Calculated properties

diamond cubic Si (space group Fd-3m), interstitial Ru, charge -1, spin 1/2, about D2d symmetry, nucleus: Si with 4 Si at 2.35 to 2.38 Å and 1 Ru at 2.68 Å, 2.68 Å from the atom with the most spin, mean of 2 alike
functional: HSE06 hybrid DFT
remark: the isotropic part lacks core polarization
²⁹Si A-tensor principal component of least magnitude: -6.20 MHz
²⁹Si principal hyperfine coupling constant (intermediate in magnitude): -6.46 MHz
largest-magnitude principal value of the ²⁹Si hyperfine tensor: -7.11 MHz